Simulation summary

Q: What does r2SCAN give for a neutral copper self-interstitial in Cu2O3 (copper sesquioxide) (Cmmm) (periodic cell with 30 atoms)?
A: The maximum displacement of a host atom from its unrelaxed position is 0.279 angstrom.

Q: What does PBEsol give for the Cs-K-In compound CsKIn3 (I4/mmm)?
A: The ΔHf is -0.15 eV/atom.

Task: estimate the SevenNet-0 (machine-learned potential) result for Hf6CO2 (P-31m).
Answer: ΔHf -1.36 eV/atom

Task: estimate the vdW-DF2 result for the (1 1 0) surface plane of W-Rh-Pt compound WRhPt (I4mm) (3.9 Å thick film) (remark: doubtful: it includes the strain energy of another functional's geometry).
Answer: E_surf 1.84 J/m2

Task: estimate the BEEF-vdW result for a silicon dopant on a carbon site (next to 6 Ti) in NbTi3C2N2 (R3m) (substituted fraction x = 1/8) (remark: doubtful: it includes the strain energy of another functional's geometry).
Answer: substitution energy 3.54 eV

Q: What does r2SCAN give for a neutral copper self-interstitial in sodium magnesium copper fluoride (NaMgCuF6) (P312) (periodic cell with 27 atoms)?
A: The net spin magnetisation per cell is 5 μ_B and the largest on-site spin moment is 1.074 μ_B.

Q: What does PBEsol give for W substituting for Ta (next to 5 As, 3 P and 3 Ta) in Ta3MoAs4P4 (Cm) (1 in 9)?
A: The substitution energy is 1.07 eV.

Task: estimate the HSE06 result for the (100) surface of AcOCl (P4/nmm) (6.3 Å film).
Answer: ionization potential 5.81 eV

Q: What does optB88-vdW give for the Ti-Cd-Cu compound Ti8Cd3Cu (C2/m)?
A: The electronic DOS in a window of about ±0.4 eV centered on the Fermi energy is 0.877 states/eV per atom.

Task: estimate the PBEsol result for the (010) surface of Ba2SeTe (Pmmn) (13.5 Å film).
Answer: E_surf 0.29 J/m2

Q: What does PET-MAD-S 1.6 (machine-learned potential) give for ordered Ba0.5Ca0.5Au (Fm-3m)?
A: The polycrystalline shear modulus in the Voigt-Reuss-Hill approximation is 15.52 GPa, the Hill-averaged Young's modulus is 41.44 GPa, the elastic modulus C11 is 69.83 GPa, the elastic modulus C12 is 28.05 GPa, the elastic modulus C44 is 12.69 GPa and the Poisson's ratio from the Hill-averaged bulk and shear moduli is 0.336.

Task: estimate the r2SCAN result for a zirconium dopant on a titanium site in Ti-Cr-Co compound Ti2CrCo (Fm-3m) (substituted fraction x = 1/16) (remark: doubtful).
Answer: substitution energy 0.43 eV